At the r²SCAN+D3(BJ) level, B substituting for Ga (site 2 of 2) in GaAl2P3 (P3m1) (1 in 8) shows an energy of substitution of 1.56 eV.
According to PET-OMAD-S (machine-learned potential), Hf4NbW3C6 (P1) has a Voigt–Reuss–Hill shear modulus of 126.9 GPa, a polycrystalline Young's modulus (Hill) of 318.6 GPa, a highest phonon frequency at q = 0 for the cell used in the calculation of 718.2 cm-1, a ΔE_mix vs. C2/m Hf2W2C3 and C2/m Hf2Nb2C3 of -2.857 meV per atom, a Voigt-Reuss-Hill Poisson ratio ν_VRH of 0.255 and a polycrystalline longitudinal sound velocity of 5.367 km s⁻¹.